Simulation summary

With r2SCAN+rVV10, we obtain for one Ne atom in a-HfSiO4 (most favorable site in one cell, center to nearest glass atom 3.04 Å before insertion, shortest contact after insertion 3.05 Å for Ne–O, no thermal motion) (remark: a learned potential made the glass) an ω_harm of the guest (highest mode, fixed host) of 60 cm-1 and a harmonic wavenumber ν̃ of the 2nd highest guest mode in a rigid glass matrix of 60 cm-1.
Calculations on one Ne atom in low-density SiO2 glass (most favorable site in one cell, center to nearest glass atom 3.05 Å before insertion, shortest contact after insertion 3.06 Å for Ne–O, no thermal motion) with r2SCAN+rVV10 (remark: the glass is a bond-switching model) yield an ω_harm of the guest (highest mode, fixed host) of 50 cm-1, a harmonic wavenumber ν̃ of the 2nd highest guest mode in a rigid glass matrix of 50 cm-1 and a 3rd highest harmonic normal-mode frequency of the gas species with the glass network fixed of 30 cm-1.
Calculations on one H2 molecule in amorphous Si40C44H60 (SiC:H, [H] = 42 at.%) (saddle-point configuration at the limiting constriction of one cell, centered 1.23 Å from the nearest atom of the unperturbed glass matrix, minimum contact distance 1.76 Å (H to H)) with r2SCAN+rVV10 (remark: the glass is a bond-switching model) yield an ω_harm of the guest (highest mode, fixed host) of 4370 cm-1, a harmonic wavenumber ν̃ of the 2nd highest guest mode in a rigid glass matrix of 600 cm-1, a 3rd highest harmonic normal-mode frequency of the gas species with the glass network fixed of 430 cm-1, an ω_harm of the guest (4th highest mode, fixed host) of 410 cm-1 and an ω_harm of the guest (5th highest mode, fixed host) of 250 cm-1.
With r2SCAN+rVV10, we obtain for one N2 molecule in a-ZrO2 (most favorable site in one cell, center to nearest glass atom 0.74 Å before insertion, shortest contact after insertion 2.43 Å for N–Zr, no thermal motion) (remark: a learned potential made the glass; bonds of the glass change; for the intact gas, which may also react with the glass) an ω_harm of the guest (highest mode, fixed host) of 2400 cm-1, a harmonic wavenumber ν̃ of the 2nd highest guest mode in a rigid glass matrix of 330 cm-1, a 3rd highest harmonic normal-mode frequency of the gas species with the glass network fixed of 300 cm-1, an ω_harm of the guest (4th highest mode, fixed host) of 260 cm-1, an ω_harm of the guest (5th highest mode, fixed host) of 240 cm-1 and an ω_harm of the guest (6th highest mode, fixed host) of 200 cm-1.
Calculations on one H2O molecule in hydrogenated amorphous SiCN with 21 atomic percent hydrogen (simulated as Si46N32C26H28) (lowest-energy interstitial site of one cell, centre 2.02 Å from the nearest pristine host atom, shortest nonbonded contact H···H 1.67 Å, static configuration) with r2SCAN+rVV10 (remark: the glass is a bond-switching model; bonds of the glass change; for the intact gas, which may also react with the glass) yield an ω_harm of the guest (highest mode, fixed host) of 3600 cm-1, a harmonic wavenumber ν̃ of the 2nd highest guest mode in a rigid glass matrix of 2550 cm-1, a 3rd highest harmonic normal-mode frequency of the gas species with the glass network fixed of 1560 cm-1, an ω_harm of the guest (4th highest mode, fixed host) of 910 cm-1, an ω_harm of the guest (5th highest mode, fixed host) of 790 cm-1 and an ω_harm of the guest (6th highest mode, fixed host) of 520 cm-1.
Calculations on one HF molecule in amorphous SiBCN with 8% H (modelled as Si28B24N54C8H10) (at one cell's bottleneck, centred 2.05 Å from the nearest atom of the undisturbed glass, closest contact H to N 2.08 Å, at the transition state) with r2SCAN+rVV10 (remark: the glass is a bond-switching model; for the intact gas, which may also react with the glass; the gas reacts beyond the saddle) yield an ω_harm of the guest (highest mode, fixed host) of 3610 cm-1, a harmonic wavenumber ν̃ of the 2nd highest guest mode in a rigid glass matrix of 730 cm-1, a 3rd highest harmonic normal-mode frequency of the gas species with the glass network fixed of 300 cm-1, an ω_harm of the guest (4th highest mode, fixed host) of 170 cm-1 and an ω_harm of the guest (5th highest mode, fixed host) of 90 cm-1.
With r2SCAN+rVV10, we obtain for one triplet O2 molecule in F-doped silicon oxide (SiOF) with 7 at.% F (amorphous Si36F8O68 model) (lowest-energy interstitial site of one cell, centre 3 Å from the nearest pristine host atom, shortest nonbonded contact O···O 3.08 Å, static configuration) (remark: the glass is a bond-switching model; the search can miss sites where the gas takes an electron or reacts) an ω_harm of the guest (highest mode, fixed host) of 1630 cm-1, a harmonic wavenumber ν̃ of the 2nd highest guest mode in a rigid glass matrix of 100 cm-1, a 3rd highest harmonic normal-mode frequency of the gas species with the glass network fixed of 90 cm-1, an ω_harm of the guest (4th highest mode, fixed host) of 70 cm-1 and an ω_harm of the guest (5th highest mode, fixed host) of 60 cm-1.
With r2SCAN+rVV10, we obtain for one N2 molecule in amorphous carbon-doped silicon oxide (SiCOH) with a methyl/Si molar ratio of one third (represented by Si30C10O55H30) (saddle point at a single cell's diffusion bottleneck, whose center is 1.34 Å from the closest atom of the guest-free glass, closest contact d(N–H) = 2.47 Å) (remark: the glass is a bond-switching model) an ω_harm of the guest (highest mode, fixed host) of 2490 cm-1, a harmonic wavenumber ν̃ of the 2nd highest guest mode in a rigid glass matrix of 190 cm-1, a 3rd highest harmonic normal-mode frequency of the gas species with the glass network fixed of 170 cm-1, an ω_harm of the guest (4th highest mode, fixed host) of 120 cm-1 and an ω_harm of the guest (5th highest mode, fixed host) of 100 cm-1.
Calculations on one Kr atom in a-SiOC (9 at.% C, H-free, Si42C10O64 supercell) (single-cell bottleneck in a ring containing 7 silicon and 7 oxygen atoms, center-to-nearest-atom distance 2.28 Å in the pristine glass, closest approach 2.65 Å between Kr and O, evaluated at the transition state) with r2SCAN+rVV10 (remark: the glass is a bond-switching model) yield an ω_harm of the guest (highest mode, fixed host) of 190 cm-1 and a harmonic wavenumber ν̃ of the 2nd highest guest mode in a rigid glass matrix of 130 cm-1.
Calculations on one CH4 molecule in hydrogenated amorphous silicon (a-Si:H) containing 10% hydrogen (H12Si108 supercell) (at one cell's bottleneck, in a ring of 11 Si atoms, centred 2.05 Å from the nearest atom of the undisturbed glass, closest contact H to Si 1.78 Å, at the transition state) with r2SCAN+rVV10 (remark: a learned potential made the glass; bonds of the glass change; a lower path may be missing) yield an ω_harm of the guest (highest mode, fixed host) of 3150 cm-1, a harmonic wavenumber ν̃ of the 2nd highest guest mode in a rigid glass matrix of 3130 cm-1, a 3rd highest harmonic normal-mode frequency of the gas species with the glass network fixed of 2980 cm-1, an ω_harm of the guest (4th highest mode, fixed host) of 2580 cm-1, an ω_harm of the guest (5th highest mode, fixed host) of 1510 cm-1 and an ω_harm of the guest (6th highest mode, fixed host) of 1420 cm-1.
Calculations on one N2 molecule in methyl-terminated OSG (SiCOH) with Me/Si = 1.0 (Si22C22O33H66 cell) (saddle point at a single cell's diffusion bottleneck, whose center is 1.55 Å from the closest atom of the guest-free glass, closest contact d(N–H) = 2.46 Å) with r2SCAN+rVV10 (remark: the glass is a bond-switching model; what the saddle joins is unconfirmed; the top is approximate, as no saddle converged) yield an ω_harm of the guest (highest mode, fixed host) of 2490 cm-1, a harmonic wavenumber ν̃ of the 2nd highest guest mode in a rigid glass matrix of 170 cm-1, a 3rd highest harmonic normal-mode frequency of the gas species with the glass network fixed of 140 cm-1, an ω_harm of the guest (4th highest mode, fixed host) of 100 cm-1 and an ω_harm of the guest (5th highest mode, fixed host) of 90 cm-1.
Calculations on one triplet O2 molecule in hydrogenated amorphous silicon nitride (SiN:H) with 20% H (modelled as Si44N62H26) (at one cell's lowest site, centred 3.02 Å from the nearest atom of the undisturbed glass, closest contact O to H 2.55 Å, at rest) with r2SCAN+rVV10 (remark: the glass is a bond-switching model; the search can miss sites where the gas takes an electron or reacts) yield an ω_harm of the guest (highest mode, fixed host) of 1630 cm-1, a harmonic wavenumber ν̃ of the 2nd highest guest mode in a rigid glass matrix of 60 cm-1, a 3rd highest harmonic normal-mode frequency of the gas species with the glass network fixed of 40 cm-1, an ω_harm of the guest (4th highest mode, fixed host) of 40 cm-1 and an ω_harm of the guest (5th highest mode, fixed host) of 30 cm-1.
Calculations on one NH3 molecule in organosilicate glass (SiCOH) with 25% of its bridges as Si-CH2-Si (Si32C16O48H32 model) (lowest-energy interstitial site of one cell, centre 2.08 Å from the nearest pristine host atom, shortest nonbonded contact H···H 2.28 Å, static configuration) with r2SCAN+rVV10 (remark: the glass is a bond-switching model) yield an ω_harm of the guest (highest mode, fixed host) of 3550 cm-1, a harmonic wavenumber ν̃ of the 2nd highest guest mode in a rigid glass matrix of 3540 cm-1, a 3rd highest harmonic normal-mode frequency of the gas species with the glass network fixed of 3430 cm-1, an ω_harm of the guest (4th highest mode, fixed host) of 1660 cm-1, an ω_harm of the guest (5th highest mode, fixed host) of 1640 cm-1 and an ω_harm of the guest (6th highest mode, fixed host) of 1120 cm-1.
With r2SCAN+rVV10, we obtain for one H2O molecule in amorphous Si40O70 (SiOₓ, x = 1.75) (most favorable site in one cell, center to nearest glass atom 2.5 Å before insertion, shortest contact after insertion 1.88 Å for H–O, no thermal motion) (remark: the glass is a bond-switching model) an ω_harm of the guest (7th highest mode, fixed host) of 240 cm-1, an ω_harm of the guest (8th highest mode, fixed host) of 170 cm-1 and an ω_harm of the guest (9th highest mode, fixed host) of 100 cm-1.
With r2SCAN+rVV10, we obtain for one CH4 molecule in a-C:H (36 at.% H, C96H54) (lowest-energy interstitial site of one cell, centre 2.8 Å from the nearest pristine host atom, shortest nonbonded contact H···H 2.33 Å, static configuration) (remark: the glass is a bond-switching model) an ω_harm of the guest (7th highest mode, fixed host) of 1320 cm-1, an ω_harm of the guest (8th highest mode, fixed host) of 1310 cm-1, an ω_harm of the guest (9th highest mode, fixed host) of 1300 cm-1, an ω_harm of the guest (10th highest mode, fixed host) of 200 cm-1, an ω_harm of the guest (11th highest mode, fixed host) of 170 cm-1 and an ω_harm of the guest (12th highest mode, fixed host) of 160 cm-1.
Calculations on one Kr atom in a-Si3N4 (TS for passage through one cell's bottleneck, a ring of 5 Si and 5 N, centre 1.85 Å from the closest atom of the undisturbed matrix, closest approach of Kr to Si 2.23 Å) with r2SCAN+rVV10 (remark: a learned potential made the glass; bonds of the glass change; a lower path may be missing) yield an ω_harm of the guest (highest mode, fixed host) of 340 cm-1 and a harmonic wavenumber ν̃ of the 2nd highest guest mode in a rigid glass matrix of 270 cm-1.
With r2SCAN+rVV10, we obtain for one NH3 molecule in OH-containing amorphous SiO2 (OH/Si molar ratio 1/6, cell composition Si36O75H6) (single-cell bottleneck in a ring containing 11 silicon and 11 oxygen atoms, center-to-nearest-atom distance 2.04 Å in the pristine glass, closest approach 2.18 Å between H and O, evaluated at the transition state) (remark: the glass is a bond-switching model; one of the path's saddles is unconfirmed, so the barrier may be too low; a lower path may be missing) an ω_harm of the guest (highest mode, fixed host) of 3550 cm-1, a harmonic wavenumber ν̃ of the 2nd highest guest mode in a rigid glass matrix of 3530 cm-1, a 3rd highest harmonic normal-mode frequency of the gas species with the glass network fixed of 3430 cm-1, an ω_harm of the guest (4th highest mode, fixed host) of 1660 cm-1, an ω_harm of the guest (5th highest mode, fixed host) of 1630 cm-1 and an ω_harm of the guest (6th highest mode, fixed host) of 1120 cm-1.
With r2SCAN+rVV10, we obtain for one CH4 molecule in a-Si4O5N2 (most favorable site in one cell, center to nearest glass atom 3.24 Å before insertion, shortest contact after insertion 2.46 Å for H–O, no thermal motion) (remark: a learned potential made the glass) an ω_harm of the guest (13th highest mode, fixed host) of 130 cm-1, an ω_harm of the guest (14th highest mode, fixed host) of 110 cm-1 and an ω_harm of the guest (15th highest mode, fixed host) of 80 cm-1.
Calculations on one H2O molecule in amorphous Zr2Al2O7 (at one cell's lowest site, centred 1.93 Å from the nearest atom of the undisturbed glass, closest contact H to O 1.76 Å, at rest) with r2SCAN+rVV10 (remark: a learned potential made the glass; for the intact gas, which may also react with the glass) yield an ω_harm of the guest (highest mode, fixed host) of 3110 cm-1, a harmonic wavenumber ν̃ of the 2nd highest guest mode in a rigid glass matrix of 2990 cm-1, a 3rd highest harmonic normal-mode frequency of the gas species with the glass network fixed of 1600 cm-1, an ω_harm of the guest (4th highest mode, fixed host) of 1100 cm-1, an ω_harm of the guest (5th highest mode, fixed host) of 830 cm-1 and an ω_harm of the guest (6th highest mode, fixed host) of 760 cm-1.
With r2SCAN+rVV10, we obtain for one H2O molecule in a-Sc2O3 (most favorable site in one cell, center to nearest glass atom 1.94 Å before insertion, shortest contact after insertion 1.34 Å for H–O, no thermal motion) (remark: a learned potential made the glass; for the intact gas, which may also react with the glass) an ω_harm of the guest (highest mode, fixed host) of 3500 cm-1, a harmonic wavenumber ν̃ of the 2nd highest guest mode in a rigid glass matrix of 1830 cm-1, a 3rd highest harmonic normal-mode frequency of the gas species with the glass network fixed of 1390 cm-1, an ω_harm of the guest (4th highest mode, fixed host) of 1330 cm-1, an ω_harm of the guest (5th highest mode, fixed host) of 910 cm-1 and an ω_harm of the guest (6th highest mode, fixed host) of 740 cm-1.
With r2SCAN+rVV10, we obtain for one Ne atom in non-crystalline sp² BN (most favorable site in one cell, center to nearest glass atom 3.11 Å before insertion, shortest contact after insertion 3.11 Å for Ne–B, no thermal motion) (remark: the glass is a bond-switching model) an ω_harm of the guest (highest mode, fixed host) of 50 cm-1 and a harmonic wavenumber ν̃ of the 2nd highest guest mode in a rigid glass matrix of 40 cm-1.
Calculations on one H2O molecule in non-crystalline SiOCN with 11 atom % H (represented by Si40O40N18C10H14) (saddle point at a single cell's diffusion bottleneck, whose center is 3.09 Å from the closest atom of the guest-free glass, closest contact d(H–O) = 2.18 Å) with r2SCAN+rVV10 (remark: the glass is a bond-switching model; for the intact gas, which may also react with the glass; the top is approximate, as no saddle converged) yield an ω_harm of the guest (7th highest mode, fixed host) of 100 cm-1.
With r2SCAN+rVV10, we obtain for one H2O molecule in a-Ga2O3 (most favorable site in one cell, center to nearest glass atom 2.59 Å before insertion, shortest contact after insertion 1.43 Å for H–O, no thermal motion) (remark: a learned potential made the glass; bonds of the glass change; for the intact gas, which may also react with the glass) an ω_harm of the guest (7th highest mode, fixed host) of 480 cm-1, an ω_harm of the guest (8th highest mode, fixed host) of 320 cm-1 and an ω_harm of the guest (9th highest mode, fixed host) of 230 cm-1.
Calculations on one Ar atom in a-Al3O3N (saddle-point configuration at one model cell's migration bottleneck, inside a ring containing 6 Al, 1 N and 5 O, centre 1.33 Å from the nearest atom of the guest-free glass, minimum guest–host distance 2.58 Å (Ar–O)) with r2SCAN+rVV10 (remark: a learned potential made the glass; bonds of the glass change; a lower path may be missing) yield an ω_harm of the guest (highest mode, fixed host) of 260 cm-1 and a harmonic wavenumber ν̃ of the 2nd highest guest mode in a rigid glass matrix of 230 cm-1.